First-principles data

monoclinic Sc2InN3(1 0 0) surface (P21/m), 16.6 Å thin film by LDA → WF 5.44 eV